DFT results

PBE+U run on Na3Co2O4 in No. 63 finished: largest on-site spin moment = 1.720 μ_B
DFT-PBE run on Hf3Zr2N5 in No. 166 finished: minimum optical phonon frequency ω_min at the Γ point (imaginary modes negative) = 83.20 1/cm
DFT-PBE run on Ba2SrTi3O9 in No. 38 (remark: doubtful: it includes the strain energy of another functional's geometry) finished: ΔEf = -3.07 eV atom⁻¹
DFT-HSE06 run on Al4Se3S in No. 156 finished: calculated bandgap = 1.78 eV